[PBEsol] WRuO4 (010) (space group Cmmm, no. 65), 13.7 Å thin film: surface formation energy = 1.16 J/m2
[SevenNet-l3i5 (machine-learned potential)] Ni (space group Fm-3m), (001) surface, 3.5 Å film: surface formation energy = 1.98 J/m2 [measured: Ni (Fm-3m): mean surface energy = 2.28 J/m² (crystal-vapor)]
[r2SCAN] NbVO5 (100) (space group Pmn2_1, no. 31), 5.6 Å thin film (remark: doubtful: it includes the strain energy of another functional's geometry): surface formation energy = 0.55 J/m2
[MACE-MPA-0 (machine-learned potential)] Gd2O2Se (101) (space group I4/mmm, no. 139), 10.9 Å thin film: surface formation energy = 0.91 J/m2
[PBEsol] AlBNSb (11-20) (space group R3m, no. 160), 10.2 Å thin film: surface formation energy = 0.48 J/m2
[LDA] HfOTe (11-20) (space group P3m1, no. 156), 8.8 Å thin film (remark: doubtful: it includes the strain energy of another functional's geometry): surface formation energy = 0.56 J/m2
[PET-MAD-S 1.6 (machine-learned potential)] HfVGe (001) (space group I4/mmm, no. 139), 21.6 Å thin film: surface formation energy = 1.92 J/m2
[PET-OMAD-S (machine-learned potential)] AgInSn (space group P3m1), (11-20) surface, 6.9 Å film: surface formation energy = 0.51 J/m2
[PBEsol] NiFe (space group C2/m), (001) surface, 12.8 Å film: surface formation energy = 2.76 J/m2
[SevenNet-l3i5 (machine-learned potential)] CdHgSTe (11-20) (space group P3m1, no. 156), 6.6 Å thin film: surface formation energy = 0.10 J/m2
[PBE+D3] α-quartz SiO2 (0001) (space group P3_221, no. 154), 9.1 Å thin film (remark: doubtful: it includes the strain energy of another functional's geometry): surface formation energy = 2.37 J/m2 [measured: SiO2 (quartz, P3121): mean surface energy = 0.78 J/m² (powder)]
[PET-OMAD-S (machine-learned potential)] AlGaMgO4 (11-20) (space group R3m, no. 160), 4.8 Å thin film: surface formation energy = 0.96 J/m2
[PBE] rock-salt SrO (space group Fm-3m), (001) surface, 15.6 Å film: surface formation energy = 0.51 J/m2
[r²SCAN+SOC] HfNbO4 (100) (space group Pmmn, no. 59), 7.1 Å thin film (remark: doubtful: it includes the strain energy of another functional's geometry): surface formation energy = 1.00 J/m2
[PBE+D3(BJ)] Cd2AsBr (11-20) (space group P3m1, no. 156), 8.3 Å thin film (remark: doubtful: it includes the strain energy of another functional's geometry): surface formation energy = 0.44 J/m2
[PET-OMat-S (machine-learned potential)] L12 Fe3Pt (111) (space group Pm-3m, no. 221), 6.5 Å thin film: surface formation energy = 1.96 J/m2